Pd4Sn (space group Fdd2, no. 43) by r²SCAN → formation energy from the elements -0.4 eV/atom
VOBr2 (space group Immm, no. 71), isolated sheet, 3-layer by HISS → highest spin magnetic moment among all atomic sites 0.901 μB
FePtNi2 (space group I4/mmm, no. 139), neutral missing platinum atom (v_Pt), 32-atom simulation cell by HSE → density of states within about 0.4 eV of the Fermi energy 0.310 states/eV per atom, spin polarisation of the electronic states near the Fermi level -30.05 %, total spin magnetic moment of the cell 42.57 μB, highest spin magnetic moment among all atomic sites 3.579 μB
Rb4IrO4 (space group C2/m), (010) surface, 9.7 Å film by HSE → mean nearest-neighbour (NN) spacing 2.261 Å, film thickness (nucleus to nucleus) 8.941 Å, shortest nearest-neighbor distance 1.857 Å
Sr2LaRh (space group R3m, no. 160) by PET-OMAD-S (machine-learned potential) → formation energy from the elements -0.2 eV/atom
Co2Al5 (space group P63/mmc) by r²SCAN+rVV10 → density of states within about 0.4 eV of the Fermi energy 0.254 states/eV per atom
(100) Y4CS3 surface (space group I4/mmm, no. 139), t_film = 13.4 Å by GGA-PBEsol → vacuum work function 2.6 eV
2H-MoTe2 (space group P63/mmc), V substituting for Mo, 1 in 8 by r²SCAN → total spin magnetic moment of the cell 0.917 μB, highest spin magnetic moment among all atomic sites 0.903 μB
Y3RhPd2In2Sn (space group Cm, no. 8), neutral tin-on-indium antisite defect (Sn_In), 27-atom supercell, referenced to the pure elements by GGA-PBEsol → energy of formation -0.6 eV
(110) triclinic CuWO4 surface, t_film = 3.4 Å by GGA-PBEsol (remark: not the ground state) → magnetic moment per atom 0.2 Bohr magnetons per atom
CoNi2Al2, (10-11) thin film, around 9 Å in thickness, indices relative to the ordered structure's axes, outermost Al exchanged for Cu by GGA-PBEsol → mean nearest-neighbour (NN) spacing 2.332 Å, distance between the outermost atomic planes 7.506 Å, substituent–host NN distance in the slab 2.446 Å
CaMg2Rh (space group Pnma), neutral Mg-on-Ca antisite, 32-atom cell, from the pure elements by r²SCAN → energy of formation 0.4 eV